We ran r2SCAN on Na3Eu2B3O9 (Amm2) and found that its electrons per atom (filled shells, Eu 5d) is 1.1, its band centre from the valence band top (filled shells, Eu 5d) is -3.22 eV, its electrons per atom (filled shells, Eu 4f) is 6.2, its band centre from the valence band top (filled shells, Eu 4f) is -0.91 eV, its electrons per atom (filled shells, B 2p) is 1.1 and its band centre from the valence band top (filled shells, B 2p) is -4.35 eV.

We ran r2SCAN+rVV10 on HgBi2O4 (C2/m) and found that its electrons per atom (filled shells, O 2p) is 5.0 and its band centre from the valence band top (filled shells, O 2p) is -2.68 eV.

We ran r2SCAN on In3CuLa2 (Pmm2) and found that its electrons per atom (filled shells, In 5s) is 1.1, its band centre from the Fermi level (filled shells, In 5s) is -5.77 eV, its electrons per atom (filled shells, In 5p) is 2.2 and its band centre from the Fermi level (filled shells, In 5p) is -2.03 eV.

We ran r2SCAN on Sn2Co2VNb (Pm) and found that its electrons per atom (filled shells, Sn 5s) is 1.3, its band centre from the valence band top (filled shells, Sn 5s) is -7.69 eV, its electrons per atom (filled shells, Sn 5p) is 3.0 and its band centre from the valence band top (filled shells, Sn 5p) is -2.67 eV.